GaN, complex of a Mn dopant on a Ga site and a Sc dopant on a Ga site, charge +2, spin 1, about Cs symmetry, nucleus: Ga with 4 N at 1.92 to 2.06 Å, 3.27 Å from the atom with the most spin, mean of 2 alike | DD-PBE0 on HSE06 geometries (remark: the isotropic part lacks core polarization) | Fermi contact term for ⁶⁹Ga: 25.4 MHz | b(⁶⁹Ga) (axial hf term, A∥ = a + 2b): 1.62 MHz